Calculated properties

Pca2₁ ZrO2 with 3.12% Ba on cation sites, compensated by vacancies on 1.56% of O sites, (111) film with εxx = εyy = +2% in the film plane, one Zr31BaO63 SQS supercell, homogeneous reversal, former spacer layers carrying the polarization afterwards and former polar layers acting as spacers by r2SCAN+rVV10 (remark: not checked against measurements) -> switching barrier Eb 39.3 meV per formula unit, ΔE(reversed − initial), same dopant site occupancy 18.3 meV per formula unit, spontaneous polarisation along c, taken as half the switched charge 44.0 μC/cm2, out-of-plane spontaneous polarisation 25.0 μC/cm2
(2×1)-reconstructed Si(100) surface with each dimer atom capped by a single H, etch step (*Si)2(*SiH)SiH + HCl(g) → (*Si)2SiHCl + *SiH2 (HCl breaking the Si-Si dimer bond; doped with P; P in place of a subsurface Si, two bonds from the site), A_cell = 1.18 nm² by r2SCAN+rVV10 (remark: a state is metallic, and so sensitive to the k-mesh; for very heavy doping, and the dopant's effect is uncertain by about 0.1 eV; its k-points omit Γ, so the gap may be too wide) -> calculated electronic gap of the thin slab model with surface-bound products, counting surface states 0.00 eV
abstraction TS for SiHCl3(g) + CH3(g) → SiHCl2(g) + CH3Cl(g), on the doublet potential energy surface by ωB97X-D3(BJ) -> imag. freq. (abs. value) 423 cm⁻¹, Hirshfeld charge of the first reactant fragment -0.08 e, sum of atomic spin populations over the first reactant 0.67
a-InGaZnO4 cooled at a rate of 270 × 10¹² K/s, O atom (bonded to 2 In and 1 Zn at 1.92 to 2.20 Å), melt-quench model no. 1, without defects by DFT-r2SCAN (remark: such values missed their lab check; a learned potential made the glass) -> ¹⁷O C_Q 3.86 MHz, ηQ 0.77
unimolecular decomposition of MoOClI(g) to MoOCl(g) and I(g) by r2SCAN-D4//ωB97X-D3(BJ) (remark: not checked against measurements) -> bond dissociation energy (BDE) at 0 K 3.13 eV
β-Si3N4(0001) with 6.0 F and 6.0 NH per nm² by HSE06 ΔSCF on r2SCAN+rVV10 geometries (remark: its lab check passed, but had no case like this) -> interior Si 2p3/2 XPS peak position (ca. 4 Å deep) on a vacuum-referenced binding-energy scale calibrated with one measured line 106.86 eV, interior N 1s XPS peak position (ca. 4 Å deep) on a vacuum-referenced binding-energy scale calibrated with one measured line 402.80 eV
hydroxylated α-Al2O3(0001) (15.3 bridging OH/nm²), surface O atom (bonded to H and 2 Al, and to Al of the adsorbate; donating 2 H bonds to O; 0.1 Å above the adsorbate-free surface's top heavy atom) beside intact adsorbed AlF3, surface concentration Γ = 0.73 nm⁻² by r2SCAN+rVV10 -> length of the O–H bond 0.99 Å, shortest O-Al bond distance 1.91 Å, longest O–Al bond 2.15 Å, bond length between surface O and adsorbate Al 1.82 Å, min. donated HB length (H···O) 1.98 Å
cubic diamond (carbon), substitutional palladium atom, charge state +1, 1 unpaired electron, free-carrier scattering neglected by r2SCAN + T-matrix and Boltzmann transport (remark: this method missed its lab check on dopants that give free carriers; leaves out scattering by the defect's spin or reorientation; rough, as its spin state depends on the k-points) -> defect concentration giving ΔκL/κL,0 = −10% at room temperature 1.1e+18 cm^-3, defect concentration giving ΔκL/κL,0 = −50% at room temperature 1.4e+19 cm^-3
a-SiO2 (4.1 F/nm²), etch step (*O)SiF3 + CHF3(g) → *OCHF2 + SiF4(g) (CHF3 breaking the last Si-O back bond; once the site has reacted with 1 HF), initial coordination shell of the reacting Si: 3 F at 1.56, 1.57 and 1.57 Å plus 1 O at 1.61 Å, scissile bond 1.61 Å, supercell area 1.45 nm² by r2SCAN+rVV10 (remark: this method missed its lab check on barriers; one patch of a glass that a learned potential made; one site of one small amorphous model; the surface is metastable, as it has a lower form) -> intrinsic activation barrier (referenced to the adsorbed reactants) 2.42 eV, E(TS) − E(separated reactants) 2.11 eV, reverse barrier from the adsorbed products 2.42 eV, effective barrier (largest energy rise from an earlier to a later state along the pathway, including desorption) 2.42 eV
AlHCp adsorbed on Al/Ni-terminated NiAl(110) by rev-vdW-DF2 (remark: some starts fell apart, so it may be short-lived) -> shortest interfacial Al–Ni bond, adsorbate Al to surface Ni 2.45 Å, minimum Al-Al bond length between adsorbate and surface 2.67 Å, shortest interfacial H–Al bond, adsorbate H to surface Al 1.71 Å, largest Al-C bond length inside the adsorbate 2.50 Å, maximum C-C bond length within the adsorbate 1.44 Å, r(Al–H) within the adsorbate 1.84 Å
cubic ruthenium (Ru) [Fm-3m], [111] tensile deformation with full transverse and shear relaxation by DFT-r2SCAN -> length of the most stretched Ru–Ru bond at 0% tensile strain 2.676 Å, length of the most stretched Ru–Ru bond at 1% tensile strain 2.692 Å, length of the most stretched Ru–Ru bond at 2.5% tensile strain 2.717 Å
the gas-phase dissociative electron attachment e⁻ + In(allyl)Me2 → InMe2⁻ + allyl by PBE0-D3(BJ)//ωB97X-D3(BJ) (remark: not checked against measurements) -> thermodynamic threshold (T = 0 K) 0.80 eV